## MnAuIn in I4mm
PET-OMat-S (machine-learned potential) results
remark: without LO-TO splitting
top zone-centre optical mode: 180 cm⁻¹

## CoPdFe$_6$Pt$_2$Ni$_6$ in Cm
PET-OMat-S (machine-learned potential) results
remark: without LO-TO splitting
top zone-centre optical mode: 295 cm⁻¹